MgAg5Hg2 [Pbam], interstitial H by BEEF-vdW → change in total magnetization of the cell upon insertion of one H atom 0.00 μB